Calculated properties

gas-phase reaction SiMe3Cl + H2O → SiMe3(OH) + HCl by ωB97M-V//PBE0-D3(BJ) in PySCF => 298 K reaction enthalpy 10.6 kJ mol⁻¹